Crystal  Space group  Case  Method  Remark  Result
cubic aluminum  Fm-3m  O in an interstitial site at the coherent twin boundary with (111) twin plane, ΔE = E(site) − E(most stable bulk site)  PBEsol on rescaled r2SCAN geometries (VASP)  not checked against measurements  E_seg (1.7 Å from the fault midplane, coordinated by 4 Al) -0.008 eV
cubic aluminum nitride  F-43m  substitutional Tl on the Al site at the (111) intrinsic stacking fault, q = 0, with respect to the same defect in the bulk  r2SCAN (VASP)  not checked against measurements  E_seg (hexagonal stacking, 0.3 Å from the fault midplane toward the cation face) 0.268 eV; relative defect energy ΔE at a hexagonal (h) site 2.2 Å from the fault mid-plane towards the anion-polar face 0.098 eV; site energy at 2.8 Å from the fault center toward the cation face (cubic stacking) 0.170 eV; segregation energy E_seg (negative if favorable) in locally cubic stacking, 4.7 Å from the fault center on the anion-face side -0.003 eV; segregation energy E_seg (negative if favorable) in locally cubic stacking, 12.3 Å from the fault center on the anion-face side -0.001 eV
cubic germanium  Fd-3m  interstitial chromium at an extrinsic stacking fault (ESF) on the (111) plane, charge q = +1, vs. its ground-state bulk site  PBEsol on rescaled r2SCAN geometries (VASP)  not checked against measurements  E_seg (0.5 Å from the fault midplane, coordinated by 4 Ge) -0.040 eV; E_seg (3.3 Å from the fault midplane, coordinated by 6 Ge) -0.007 eV
hexagonal silicon carbide  P6₃mc  one Al atom replacing one Si atom at the (0001)-plane stacking fault SF(4,1), 4H structure, stacking in Zhdanov notation toward the Si-polar face, net charge -1, ΔE = E(site) − E(bulk h site on the polar fault's lower-energy side)  PBEsol on rescaled r2SCAN geometries (VASP)  not checked against measurements; uncertain by about 0.005 eV from the potential step across the fault  site energy at 0.3 Å from the fault center toward the cation face (cubic stacking) 0.018 eV; segregation energy E_seg (negative if favorable) in locally cubic stacking, 2.2 Å from the fault center on the anion-face side 0.085 eV; E_seg (hexagonal stacking, 2.8 Å from the fault midplane toward the cation face) -0.062 eV
cubic gallium arsenide  F-43m  interstitial copper at an extrinsic stacking fault (ESF) on the (111) plane, charge state +1, relative to its most stable bulk site on the lower-energy side of the polar fault  r2SCAN (VASP)  not checked against measurements; uncertain by about 0.005 eV from the potential step across the fault  defect site energy at a distance of 0.1 Å from the central plane of the fault in the cation-face direction (coordination: 3 As, 3 Ga) -0.025 eV; site energy at 0.4 Å from the fault center toward the anion face, next to 4 Ga 0.187 eV; site energy E_site for a position adjacent to 4 As and offset 0.4 Å from the middle of the fault toward the cation-polar face -0.032 eV; defect site energy at a distance of 1.4 Å from the central plane of the fault in the cation-face direction (coordination: 3 As, 3 Ga) -0.025 eV; relative defect energy ΔE at a site with 3 arsenic and 3 gallium neighbours, 1.8 Å from the fault mid-plane on the anion-face side -0.051 eV; relative defect energy ΔE at a site with 3 arsenic and 3 gallium neighbours, 3.3 Å from the fault mid-plane on the anion-face side 0.002 eV
Si  Fd-3m  Sb on Si's site at the extrinsic stacking fault on (111), charge +1, relative to its site in the bulk  PBEsol on rescaled r2SCAN geometries (VASP)  not checked against measurements  segregation energy in a cubic-stacked layer 1.2 Å from the fault centre 0.001 eV; site energy ΔE in a hexagonal (ABA) stacking environment, 2.0 Å from the central plane of the planar defect -0.048 eV
GaSb  F-43m  S on Sb's site at the antiphase boundary on (110), charge +1, relative to its site in the bulk  HSE06 on r2SCAN geometries (VASP)  not checked against measurements  E_seg (1.2 Å from the fault midplane, coordinated by 3 Ga + 1 Sb) 0.364 eV; E_seg (3.2 Å from the fault midplane, coordinated by 4 Ga) -0.044 eV
cubic indium antimonide  F-43m  substitutional P on the Sb site at the (111) intrinsic stacking fault, q = 0, with respect to the same defect in the bulk  HSE06 on r2SCAN geometries (VASP)  not checked against measurements  relative defect energy ΔE at a hexagonal (h) site 0.5 Å from the fault mid-plane towards the anion-polar face 0.011 eV; E_seg (hexagonal stacking, 3.3 Å from the fault midplane toward the cation face) 0.011 eV; segregation energy E_seg (negative if favorable) in locally cubic stacking, 4.3 Å from the fault center on the anion-face side 0.008 eV
cubic gallium phosphide  F-43m  Bi_P at the (111) CTB, rotation-type twin, net charge 0, vs. the equivalent bulk site  HSE06 on r2SCAN geometries (VASP)  not checked against measurements  E_seg (hexagonal stacking, 1.2 Å from the fault midplane toward the cation face) -0.039 eV; segregation energy E_seg (negative if favorable) in locally cubic stacking, 2.0 Å from the fault center on the anion-face side -0.008 eV
cubic indium phosphide  F-43m  S_P at the (111) CTB, rotation-type twin, net charge +1, vs. the equivalent bulk site on whichever side of the polar fault is lower in energy  r2SCAN (VASP)  not checked against measurements; uncertain by about 0.005 eV from the potential step across the fault  E_seg (hexagonal stacking, 1.3 Å from the fault midplane toward the cation face) -0.011 eV; segregation energy E_seg (negative if favorable) in locally cubic stacking, 2.1 Å from the fault center on the anion-face side 0.014 eV; site energy at 4.7 Å from the fault center toward the cation face (cubic stacking) 0.001 eV; segregation energy E_seg (negative if favorable) in locally cubic stacking, 5.6 Å from the fault center on the anion-face side 0.015 eV
cubic indium arsenide  F-43m  interstitial hydrogen at an intrinsic stacking fault on the (111) plane, charge state +1, relative to its most stable bulk site on the lower-energy side of the polar fault  r2SCAN (VASP)  not checked against measurements; uncertain by about 0.005 eV from the potential step across the fault  site energy at 0.1 Å from the fault center toward the anion face, next to 1 As 0.011 eV; site energy at 1.6 Å from the fault center toward the anion face, next to 1 As 0.005 eV; site energy E_site for a position adjacent to 1 As and offset 2.0 Å from the middle of the fault toward the cation-polar face -0.038 eV; site energy E_site for a position adjacent to 1 As and offset 2.4 Å from the middle of the fault toward the cation-polar face 0.242 eV; site energy E_site for a position adjacent to 1 As and offset 3.5 Å from the middle of the fault toward the cation-polar face 0.009 eV; site energy at 5.1 Å from the fault center toward the anion face, next to 1 As 0.039 eV
cubic aluminum antimonide  F-43m  substitutional As on the Al site at the (111) intrinsic stacking fault, q = 0, with respect to the same defect in the bulk  HSE06 on r2SCAN geometries (VASP)  not checked against measurements  E_seg (hexagonal stacking, 0.5 Å from the fault midplane toward the cation face) -0.116 eV; relative defect energy ΔE at a hexagonal (h) site 3.1 Å from the fault mid-plane towards the anion-polar face -0.030 eV